Simulation summary

MgIr2In in P4/mmm, neutral H interstitial, 32-atom cell, from the pure elements | PBEsol | E_form -0.26 eV
Cd6SnO8 in Fm-3m, neutral H interstitial, 30-atom cell, from the pure elements | PBEsol (remark: doubtful) | E_form -0.14 eV
La2Rh3PtP4 in C222, neutral La vacancy, 30-atom cell, from the pure elements | PBEsol | E_form 5.22 eV
tetragonal Cu9Pd2Rh in P4/mmm, tetragonal, neutral Cu vacancy (site 3 of 4), pure-element reservoirs, 48-atom supercell | r2SCAN+SOC (remark: doubtful: it includes the strain energy of another functional's geometry) | E_form 1.20 eV
alpha-NbO2 in I4_1/a, tetragonal, neutral Nb vacancy (site 2 of 2), in the oxygen-rich limit, using a cell of 48 atoms | HSE06 (remark: doubtful: it includes the strain energy of another functional's geometry) | E_form -4.39 eV
orthorhombic Cd4Mg3O8Zn in Pmm2, orthorhombic, neutral Mg vacancy (site 2 of 2), pure-element reservoirs, 32-atom supercell | r2SCAN | E_form 7.73 eV
hexagonal Ba3Ga2In3 in P6_3/mmc, hexagonal, neutral Ga vacancy, pure-element reservoirs, 32-atom supercell | r2SCAN+SOC (remark: doubtful: it includes the strain energy of another functional's geometry) | E_form 1.20 eV
orthorhombic AlAuCa in Pnma, orthorhombic, neutral antisite Al on the Ca sublattice, pure-element reservoirs, 24-atom supercell | SevenNet-l3i5 (machine-learned potential) | E_form 1.06 eV